First-principles data

1. Mg₈Ni₃Mn₂O₁₃ in P1: DFT (r2SCAN) formation energy -2.4 eV/atom
2. FeWO₄ in P2/c: DFT (r2SCAN) formation energy -2.0 eV/atom; vs measured: formation enthalpy -1154.8 kJ/mol (ferberite, 298.15 K)